## Zr2CaN3 (P-3m1, trigonal), wavelength: 633, thickness: 10
DFT (PBEsol) results
lowest plasma energy ħω_p over all polarisations: 3.01 eV
middle principal plasma frequency normalised by the highest: 1
optical transmission window width above the lowest-energy plasmon: 0.00 eV
reflectivity R(λ = 633 nm): 14 %
−ε′/ε″ (633 nm): 0.00
lightness index L*: 52

## In3S4 (Fd-3m, cubic)
r2SCAN meta-GGA results
lowest plasma energy ħω_p over all polarisations: 3.54 eV
middle principal plasma frequency normalised by the highest: 1
solar absorptivity of a planar surface: 64 %
daylight transmittance at a film thickness of 10 nm: 90 %
−ε′/ε″ (633 nm): 0.00
reflectivity R(λ = 633 nm): 10 %

## Cu21OTe16 (Pm, monoclinic), wavelength: 633, thickness: 10
r2SCAN meta-GGA results
lowest plasma energy ħω_p over all polarisations: 1.38 eV
middle principal plasma frequency normalised by the highest: 0.88
optical transmission window width above the lowest-energy plasmon: 0.00 eV
reflectivity R(λ = 633 nm): 21 %
−ε′/ε″ (633 nm): 0.00
lightness index L*: 54

## Cu2LiSi (Fm-3m, cubic), wavelength: 633, thickness: 10
DFT (PBEsol) results
lowest plasma energy ħω_p over all polarisations: 7.69 eV
middle principal plasma frequency normalised by the highest: 1
optical transmission window width above the lowest-energy plasmon: 0.00 eV
reflectivity R(λ = 633 nm): 28 %
−ε′/ε″ (633 nm): 0.20
lightness index L*: 59